DFT results

1. clean Ti(0001) single-crystal surface, ordered monolayer of the phosphonic acid C4H11O3P (R-PO(OH)2 → RPO3H* + ½ H2, R = butyl): rev-vdW-DF2 (remark: this kind of calculation missed its lab check; r2SCAN+rVV10's magnetism here may be an artefact; at one density or more, without spin, though the layer may be magnetic; at one density or more, a packing that reacted further is lower, so the layer may not last) packing density with the lowest energy per molecule (out of 3.37, 3.85 and 4.49) 3.37 molecules/nm²
2. the transition state of the gas-phase protolysis Ta(CH3O)2I3 + CH3OH → Ta(CH3O)3I2 + HI, singlet path: ωB97X-D3(BJ) magnitude of the imaginary frequency 40 cm-1, total Hirshfeld charge on the first reactant's atoms -0.09 e